First-principles data

formula; space group; method; remark; result
AlSc2Y3N6; C2/m; HSE06 hybrid DFT; -; mean distance from the Al site to its 6 nearest neighbours 2.231 Å
Zn4NiLu; P-6m2; MACE-MPA-0 (machine-learned potential); -; bulk modulus 93 GPa
TlCdN3O6; R3; DFT (PBEsol); without LO-TO splitting; highest zone-center phonon 1341 cm⁻¹
ScHfTi4; P-6; r2SCAN meta-GGA; -; "density of states within about 0.4 eV of the Fermi level 0.994 states/eV per atom; highest zone-centre vibration of the computed cell 264.1 cm⁻¹"